{"compound": "gas-phase dissociation TiCpH → TiCp + H", "method": "ωB97M-V//ωB97X-D3(BJ)", "remark": "not checked against measurements; a ground state's spin is unsure", "energy required to break the bond at T = 0 K [eV]": 3.26}